Calculated properties

crystal  space group  system  functional  computed band-gap energy [eV]
In3GaP3As  Cm  -1.2% biaxial strain in the (001) plane  GW (G0W0 from r²SCAN)  1.16